{"compound": "Al3Hf", "space_group": "I4/mmm", "system": "stoichiometric composition, Strukturbericht D0_22", "method": "r2SCAN + transition-state theory with r2SCAN vibrations", "remark": "this method missed its lab check on diffusion in compounds; a lower path may exist", "Arrhenius activation energy at 300 °C of the net-transport (not tracer) diffusivity of whole formula units (in the basal plane) [eV]": 3.33, "log10 of the net-transport (not tracer) diffusivity of whole formula units in cm²/s at 100 °C (in the basal plane)": -47.4, "log10 of the net-transport (not tracer) diffusivity of whole formula units in cm²/s at 300 °C (in the basal plane)": -31.7, "log10 of the net-transport (not tracer) diffusivity of whole formula units in cm²/s at 400 °C (in the basal plane)": -27.3, "prefactor of the net-transport (not tracer) diffusivity of whole formula units (in the basal plane) [cm²/s]": 0.004, "activation volume of the net-transport (not tracer) diffusivity of whole formula units (in the basal plane) [atomic volumes]": 0.39}